SiO2 on Si(001) (model 3), Si atom (bonded to 2 O at 1.65 to 1.66 Å and 2 Si at 2.31 to 2.35 Å; 0.7 Å from the defect's centre; 0.9 Å into the Si from the interface) at a regular Si-Si bond with added F (charge -1; 0.4 Å into the Si from the interface) in a stack
functional: PBEsol ΔSCF on HSE06 geometries
remark: atoms' shifts narrowly missed their lab check; one small model of the interface; the passivant doesn't stay bonded at the defect; the named bond stays whole, and another breaks; the frozen core made Si's shifts 12% too large in test molecules
E_B(Si 2p, with defect) − E_B(Si 2p, same atom without defect): -0.28 eV
initial-state contribution to the Si 2p core-level shift relative to the same atom without the defect: -0.26 eV
final-state (screening) contribution to the Si 2p binding energy shift relative to the same atom in the defect-free structure: -0.02 eV

diamond cubic Si [Fd-3m], Se on Si's site next to interstitial Cl, charge +1, atom: Si with 3 Si at 2.34 to 2.37 Å and 1 Se at 2.45 Å, 2.5 Å from the defect
functional: PBEsol ΔSCF on r²SCAN geometries
remark: such values missed their lab check; one k-point can split like atoms by about 0.3 eV; the frozen core may make Si's shifts 10 to 20% too large
binding-energy shift of the Si 2p photoemission peak from its position in the defect-free material: 0.73 eV

4H-SiC slab with SiO₂-covered polar surfaces, Si atom (bonded to 4 O at 1.53 to 1.69 Å; 1.5 Å from the defect's centre; 3.7 Å into the amorphous SiO2 from the interface at the Si face (0001) of 4H-SiC) at an O dangling bond (backed by one Si) (charge -1; 3.4 Å into the amorphous SiO2 from the interface at the Si face (0001) of 4H-SiC) in a stack
functional: PBEsol ΔSCF on HSE06 geometries
remark: atoms' shifts narrowly missed their lab check; one small model of the interface; the frozen core made Si's shifts 12% too large in test molecules; includes this model's interface dipole
Si 2p XPS chemical shift from the mean binding energy in the defect-free 4H-SiC interior: -0.36 eV
Si 2p core-level shift in the initial-state approximation, relative to the average for atoms inside the 4H-SiC in the absence of the defect: -1.85 eV
core-hole relaxation contribution to the Si 2p chemical shift vs. the defect-free 4H-SiC interior average: 1.49 eV